DFT results

Bi3S5Sb3Se3Te, 2D form by r2SCAN -> theoretical E_g 1.01 eV